Hf4MnPd3 (space group P4/mmm), on the lattice of Ti4MnPd3; r2SCAN meta-GGA (remark: doubtful); polycrystalline shear modulus in the Voigt-Reuss-Hill approximation 60.38 GPa; Hill-averaged Poisson ratio 0.401; longitudinal sound velocity vl (polycrystalline) 4.890 km s⁻¹; shear sound speed (polycrystalline) 1.992 km s⁻¹; elastic Debye temperature θD 273.2 K
Pb5Si10C (space group P3m1, no. 156); HSE06 hybrid DFT; DOS near EF (about ±0.4 eV) 0.158 states/eV per atom
SrAg6Sn2 intermetallic (space group P4/mmm, no. 123); SevenNet-l3i5 (machine-learned potential) (remark: doubtful: it relaxed to a cell whose proportions differ from the given one's by over 8%); polycrystalline shear modulus in the Voigt-Reuss-Hill approximation 14.06 GPa; Young's modulus (Voigt–Reuss–Hill average) 38.83 GPa; elastic stiffness coefficient c11 72.11 GPa; elastic stiffness coefficient c12 33.63 GPa; elastic stiffness coefficient c13 53.31 GPa; elastic stiffness coefficient c33 75.18 GPa
Mn7Ge (manganese germanide) (space group Fm-3m, no. 225); r2SCAN meta-GGA; magnetic moment 3.33 μB/atom
Ta3CoBi intermetallic (space group P2_1/m, no. 11); r2SCAN meta-GGA; cell volume per atom 18.5 Å^3/atom
GeBiSbS4, freestanding sheet; DFT-LDA (remark: doubtful: the gap is so narrow that the bands may be crossed or inverted); calculated Eg^dir 0.437 eV
C10H6O6 (space group C2/c, no. 15), at p = 0.5 GPa; r2SCAN+D3(BJ); calculated Eg^dir 2.500 eV
Fe2Co3Al intermetallic (space group C2/m, no. 12); PET-OMat-S (machine-learned potential) (remark: without LO-TO splitting); highest-frequency Γ mode without LO–TO splitting 364 cm⁻¹
MgZnS2 (magnesium zinc sulfide) (space group P-4m2, no. 115), +1.5% biaxial strain parallel to (001); DFT (PBEsol); lowest Γ-point phonon frequency excluding acoustic modes (imaginary reported as negative) 96.05 cm⁻¹; ε∞ (isotropic average) 5.028; n_avg (long-wavelength limit, mean over directions) 2.242; refractive index difference ne − no -0.050
HfPtO4 (hafnium platinum oxide) (space group C2/m, no. 12); HSE06+D3; ρ 9.892 g/cm³; mean distance to the closest neighbouring atom 2.038 Å; a-axis length 8.709 Å; b-axis lattice constant 3.187 Å; c lattice constant 5.416 Å; interaxial angle β in the conventional cell 102.3 °
SnZnSi2O6 (space group R3, no. 146), using the SnZnGe2O6 cell parameters; N12-SX; calculated VBM–CBM gap 4.18 eV
Mg3CdZn3O7 (space group R3m); MACE-MPA-0 (machine-learned potential); cell volume per atom 12.9 Å^3/atom